Computed values

1. RhIrCr$_2$ [P4/mmm]: HSE06 hybrid DFT (remark: doubtful: the cell and its end members may not have kept one structure) energy of mixing from CrRh and CrIr in the P4/mmm structure -7.804 meV/atom